DFT results

rev-vdW-DF2 predicts that Rh(CH3CH(CH2)CH3) adsorbed on Al/Rh-terminated RhAl(110) (remark: this method missed its lab check) has a formation energy (against Rh(s), CH4(g) and H2(g)) of 2.88 eV.

transition-state theory on HSE06-D3(BJ)//r2SCAN+rVV10 predicts that isopropoxodimethylaluminium adsorbed on a full inhibitor layer of aniline (bound by aniline + OH* → C6H6N* + H2O; 4.5 per nm²), less one molecule per cell, on a-Al₂O₃ with an OH site density of 7.2 sites/nm² (lateral cell area 1.11 nm², under 10 Pa of gas) (remark: not checked against measurements; one patch of a glass that a learned potential made; the slab has a lower form; with estimated vibrations) has a log10 of the equilibrium fractional coverage by the intact molecule, ignoring reactions (250 °C) of -9.2.

HISS predicts that a Si dangling bond (backed by two Si and one O) near the interface of SiO2 on Si(001) (1.2 Å into the Si from interface 1, total charge +1, reaction: Si-H → H in one of that atom's back bonds) (remark: one path at one site in one model; the same calculation in HSE06 missed its lab check) has an energy of the transition state relative to the neutral passivated site alone and a hole at the valence edge of Si of 1.95 eV and an energy of the final state relative to the neutral passivated site alone and a hole at the valence edge of Si of 1.86 eV.

r2SCAN+rVV10 gives brookite TiO₂ alloyed with Si on the Ti sublattice (1 Si per 16 formula units) (unstressed P1 phase) (remark: not checked against measurements; the brookite cell's phonons weren't tested) a shortest lattice constant of 5.103 Å, a middle lattice constant of 5.406 Å, a longest lattice constant of 9.107 Å, a volume per formula unit of 31.41 Å³ and a largest displacement from an ideal site of 0.19 Å.

transition-state theory on r2SCAN+rVV10 predicts that the reaction Si2H6(g) + H* → Si2H5* + H2(g) (exchange with a surface group; the molecule's Si atom gives one of its own H atoms to the leaving group, and takes the surface's) at a surface Si atom on Si(001)-(2×1)-H surface (periodic surface cell, 2.36 nm²) (remark: not checked against measurements) has a log10 of the rate of crossing the barrier in s⁻¹ (from the gas at 1 Torr, per free site, 400 °C) of -10.4, a log10 of the rate of crossing the barrier in s⁻¹ (from the gas at 1 Torr, per free site, 600 °C) of -7.1, a log10 of the rate of crossing the barrier in s⁻¹ (from the gas at 1 Torr, per free site, 800 °C) of -5.0, a log10 of the rate of crossing the barrier in s⁻¹ (from the gas at 1 Torr, per free site, 1000 °C) of -3.5, a log10 of the rate constant of crossing the barrier in s⁻¹ (from the adsorbed state, 400 °C) of -1.9 and a log10 of the rate constant of crossing the barrier in s⁻¹ (from the adsorbed state, 600 °C) of 1.8.

rev-vdW-DF2 gives a single Cu adatom on α-cristobalite SiO2(101) with 2.4 OSiMe3 and 2.4 OH per nm² (without surface reaction) (remark: the same calculation in r2SCAN+rVV10 missed its lab check; an atom lies within the surface) a binding energy against the free atom (positive if bound) of 0.46 eV.

r2SCAN+rVV10 predicts that the etch step *Al + *OH + HF(g) + HF(g) → *Al-F + HF(g) + H2O(g) (HF turning OH into H2O, with a second HF as the proton's relay) on AlN(0001), with OH on three in four of the top Al atoms and H2O on the rest (1.00 nm² cell) (remark: other bonds change too; the polar slab has an unscreened field; the surface is metastable, as it has a lower form) has a zero-point correction to the co-adsorption energy of both molecules before reaction of 0.15 eV and a zero-point correction to the reaction energy (from the separated reactants to the separated products) of 0.00 eV.

r2SCAN-D4//ωB97X-D3(BJ) predicts that gaseous Zn(nPr) (name: propylzinc) (remark: not checked against measurements) has a vertical ionization energy of 7.09 eV, an adiabatic ionization energy of 6.94 eV, a vertical electron affinity of 0.60 eV, an adiabatic electron affinity of 0.74 eV and an anion vertical detachment energy of 0.79 eV.

HSE06 predicts that a Mn-on-Ga substitution in β-Ga₂O₃ (C2/m, #12) (charge 0, spin 2, on the Ga site with 6 O at a mean 2.00 Å, about C1 symmetry, nucleus: O with 2 Ga at 1.81 to 1.90 Å and 1 Mn at 2.07 Å, 2.07 Å from the atom with the most spin) has an isotropic ¹⁷O hyperfine coupling a of -16.1 MHz, an axial ¹⁷O hyperfine coupling b (A∥ = a + 2b) of -2.41 MHz, a net spin on the atom (in its Voronoi cell) of 0.085 electrons, a net s spin on the atom (in its PAW sphere) of 0.007 electrons and a net p spin on the atom (in its PAW sphere) of 0.057 electrons.

ωB97M-V/SMD//B3LYP-D4 predicts that the aqueous cleavage of the Si-H bond of Si(SiH3)(NH2)(OH)-H (a cluster model of silicon with nitrogen) by F⁻ (explicit solvation by 3 further H2O, 1 mol dm⁻³ etchant, associative mechanism as an alternative to the lowest route found) (remark: this method missed its lab check) has a Gibbs energy barrier at 25 °C (largest rise from the reactants or any minimum reached first) of 86.5 kJ/mol.

PBEsol on r2SCAN geometries predicts that a-SiO₂ with one OH per six Si and one extra In atom (net charge +1, mean of the cells) (remark: not checked against measurements; the glass is a bond-switching model) has a barrier to migrate 10 Å from its lowest site of 0.91 eV.

r2SCAN-D4//ωB97X-D3(BJ) gives the gas-phase reaction Hf(MeCp)2(CH3)2 + Si(OH)(NH2)3 → Hf(OSi(NH2)3)(MeCp)(CH3)2 + MeCpH (second reactant: a molecular model of a silanol on nitride; surface modeled: silicon nitride; MeCpH: 1-methylcyclopentadiene) (remark: not checked against measurements) a reaction enthalpy at 298 K of -13.4 kJ/mol.

scalar-relativistic r2SCAN predicts that a single gas-phase pair of neutral Cl and Hg atoms (lowest-energy electronic solution found) has a highest occupied orbital energy (0.3 Å apart) of -3.98 eV, a highest occupied orbital energy (0.35 Å apart) of -2.22 eV, a highest occupied orbital energy (0.4 Å apart) of -1.87 eV, a highest occupied orbital energy (0.45 Å apart) of -3.00 eV, a highest occupied orbital energy (0.5 Å apart) of -2.38 eV and a highest occupied orbital energy (0.6 Å apart) of -2.05 eV.

HSE06 on r2SCAN+rVV10 geometries gives a free-standing (101) film of 6 cation layers cut from polar orthorhombic (Pca21) Hf0.5Zr0.5O2 (polar axis c, Hf and Zr in alternate planes, with 1 × (OH⁻ added on the positive face and H⁺ added on the negative face) per 37 Å² cell) (remark: not checked against measurements; sensitive to the arrangement of H; the k-mesh can miss a band edge) an ionisation energy (polarization's positive face) of 6.93 eV, an ionisation energy (polarization's negative face) of 6.84 eV, an electron affinity (polarization's positive face) of 1.50 eV, an electron affinity (polarization's negative face) of 1.41 eV and a calculated band gap (counting any surface states) of 5.4 eV.

scalar-relativistic MP2 gives an isolated pair of neutral Be and Pt atoms (lowest electronic state found, relative to the separate atoms) (remark: not checked against measurements; lacks spin-orbit coupling, which matters here) an interaction energy (1.3 Å apart) of 4.217 eV, an interaction energy (1.4 Å apart) of 0.478 eV, an interaction energy (1.5 Å apart) of -1.827 eV and an interaction energy (1.6 Å apart) of -3.174 eV.

PBE0-D3(BJ)//ωB97X-D3(BJ) predicts that the gas-phase dissociative ionization e⁻ + Ru(acac)2(CO) → Ru(acac)2⁺ + CO + 2 e⁻ (acac: acetylacetonato) (remark: not checked against measurements; an electronic state is unsure) has a thermochemical threshold energy at 0 K of 8.13 eV.

rev-vdW-DF2 predicts that an ordered monolayer of the thiol C6H6S (R-SH → RS* + ½ H2, R = phenyl) on clean Cu(111) (remark: not checked against measurements; without the metal adatoms that real thiolates bind; a small difference, which magnifies errors) has a reaction energy per added molecule (on going from 3.64 to 4.55 per nm², negative if favourable) of -1.1 eV and a reaction energy per added molecule (on going from 4.55 to 5.21 per nm², negative if favourable) of 0.4 eV.

scalar-relativistic r2SCAN gives an isolated pair of neutral Li atoms (lowest electronic state found, the interaction energy over the bare nuclei's repulsion) (remark: not checked against measurements) a screening function (0.6 Å apart) of 0.135, a screening function (0.7 Å apart) of 0.0994, a screening function (0.8 Å apart) of 0.0754, a screening function (0.9 Å apart) of 0.0595, a screening function (1 Å apart) of 0.0489 and a screening function (1.1 Å apart) of 0.0416.

r²SCAN gives an In atom (neighbours O at 2.08, 2.12, 2.14, 2.19 and 2.28 Å; nearest metal Zn at 3.06 Å; 5.3 Å from the defect) at an O vacancy (charge +1; the missing O was bonded to 2 In and 2 Zn; nearest metals In at 2.0 Å, Zn at 2.4 Å, In at 2.5 Å, Zn at 2.7 Å and Zn at 2.8 Å) in amorphous In-Zn oxide (In:Zn = 1:3) (remark: a learned potential made the glass; it may ionize in a larger cell; this form is never the stable one in HSE06) a net s spin on the atom (in its PAW sphere) of 0.005 electrons, a net p spin on the atom (in its PAW sphere) of 0.002 electrons and a net d spin on the atom (in its PAW sphere) of 0.000 electrons.

LAK on r2SCAN geometries gives an In atom (neighbours O at 2.06, 2.15, 2.23, 2.25, 2.27 and 2.33 Å; nearest metal Ga at 2.96 Å; 2.87 Å from the defect) at interstitial H (charge 0; as H on metal; nearest metals Zn at 1.7 Å, Ga at 2.2 Å, Ga at 2.7 Å, In at 2.9 Å and Zn at 3.2 Å) in a-InGaZnO₄ cooled at a rate of 3 × 10¹² K/s (remark: a learned potential made the glass; the isotropic part lacks core polarization; this form is never the stable one in HSE06) an isotropic ¹¹⁵In hyperfine coupling of -46.3 MHz, a principal ¹¹⁵In hyperfine value (smallest in size) of -44.5 MHz, a principal ¹¹⁵In hyperfine value (middle in size) of -46.1 MHz and a principal ¹¹⁵In hyperfine value (largest in size) of -48.4 MHz.

PBEsol ΔSCF on r2SCAN+rVV10 geometries gives an N atom (in C2H6N; bonded to 2 C, and to Ta of the surface) of reacted SiMe3(NMe2) (split into C3H9Si (on N) and C2H6N (on Ta)) on clean cubic TaN(100) in a distorted geometry (surface coverage 0.65 nm⁻²) (remark: its lab check passed, but had no case like this; the thin slab distorts; the surface is metastable, as it has a lower form; the slab is probably too thin, so it may be 0.4 eV off; other products may be lower) a core-level N 1s binding energy (from the Fermi level, calibrated to one measured line) of 398.21 eV and a core-level N 1s binding-energy shift (relative to the substrate's own line) of -0.43 eV.

r²SCAN predicts that an In atom (bonded to 5 O; to 6 O without the defect; 2.20 Å from the defect) at an O vacancy (charge 0; the missing O was bonded to 2 In, 1 Ga and 1 Zn; nearest metals Ga at 1.7 Å, In at 2.0 Å, In at 2.2 Å, Zn at 2.2 Å and Zn at 3.1 Å) in amorphous indium gallium zinc oxide with an atomic ratio of In:Ga:Zn = 2:1:1 (remark: such values missed their lab check, which had only other elements; a learned potential made the glass; it may ionize in a larger cell) has a quadrupole coupling C_Q of ¹¹⁵In of -139 MHz and a field-gradient asymmetry η of 0.62.

ωB97M-V/C-PCM//B3LYP-D4 with no outer waters predicts that the aqueous equilibrium [Pd(H2O)4]²⁺ + C2O4²⁻ ⇌ [Pd(C2O4)(H2O)2] + 2 H2O (ligand, in any protonation state: oxalate) (remark: the same calculation in ωB97M-V/SMD missed its lab check) has a log10 of the binding constant at 25 °C of 36.2.

ωB97M-V//ωB97X-D3(BJ) predicts that the gas-phase dissociative electron attachment e⁻ + SnH2(tBu) → SnH(tBu)⁻ + H (remark: not checked against measurements) has a thermochemical threshold energy at 0 K of 0.98 eV.